charge-compensated Er-doped tetragonal Hf₀.₅Zr₀.₅O₂ (P42/nmc) with Er on 6.25% of cation sites and vacancies on 1.56% of O sites, coherent with the (111) plane of the polar phase at +2% biaxial strain, in its own most stable orientation, one SQS supercell (Hf₁₅Zr₁₅Er₂O₆₃) by LDA (remark: the same calculation in r2SCAN+rVV10 missed its lab check; the tetragonal cell is distorted, and is tetragonal only on average; functionals disagree widely) => εr^S (static, mean) 56.9, static ε^S33 in the film frame, fourfold axis at ~55° to the film normal 25.2, lowest eigenvalue of the clamped static dielectric tensor 20.8, median principal value of the static relative permittivity tensor, constant strain 29.6, highest principal component of the static clamped-strain permittivity 120.4